First-principles data

Within hybrid DFT (HSE06), ClLu3O4 [Cmcm] is found to have a calculated electronic band gap of 5.18 eV. Sc5Sn3 [Pbam] was studied in DFT (r2SCAN), where its ΔE_f equals -0.65 eV/atom. Within DFT (r2SCAN), O3-NaO2Ti (remark: the magnetic order is undecided) is found to have a magnetic moment per atom of 0.00 μB per atom. Within DFT (r2SCAN), Ba2LaInO5 [P-42m] is found to have a volume of 19.1 Å³/atom.